DFT results

Ca1 Ge2 Li4 N6 Sr2 [Cm] was studied in DFT (r2SCAN), where its density equals 4.09 g/cm³, its energy above competing phases equals 5 meV/atom and its cohesive energy equals 3.98 eV/atom.
Within DFT (r2SCAN), In2 Mo5 O10 [P-1] is found to have a density of 5.92 g/cm³, an energy above competing phases of 97 meV/atom, a cohesive energy of 5.38 eV/atom and a states at Fermi level of 0.12 per eV per atom.
LiPrO2 [P21/c] was studied in DFT (r2SCAN), where its density equals 5.87 g/cm³ and its energy above competing phases equals -7 meV/atom.
Al1 Ge1 Nd1 O6 Sr1 [P42/m] was studied in DFT (r2SCAN), where its density equals 6.57 g/cm³ and its energy above competing phases equals 26 meV/atom.
Within DFT (r2SCAN), La2 Ni3 Pd1 Sb4 [P-4m2] is found to have a density of 8.17 g/cm³, an energy above competing phases of 78 meV/atom, a cohesive energy of 4.34 eV/atom and a states at Fermi level of 0.38 per eV per atom.
Nb1 Te4 Zr1 [P2/m] was studied in r²SCAN+D4, where its density equals 6.60 g/cm³, its energy above competing phases equals 45 meV/atom and its states at Fermi level equals 0.52 per eV per atom.
As1 Li1 Sr1 [P-6m2] was studied in DFT (r2SCAN), where its density equals 3.92 g/cm³ and its cohesive energy equals 3.25 eV/atom.
Within DFT (r2SCAN), Ag1 Ca3 Pd12 [Pmmm] is found to have a density of 9.38 g/cm³, a cohesive energy of 4.03 eV/atom and a states at Fermi level of 0.887 per eV per atom.